Simulation summary

crystal  symmetry  method  PDOS(E_F) of ruthenium 4d orbitals per eV per atom of Ru  PDOS(E_F) of aluminum 3p orbitals per eV per atom of Al
monoclinic intermetallic Ru4Al13  C2/m, no. 12  DFT-r2SCAN  0.36  0.13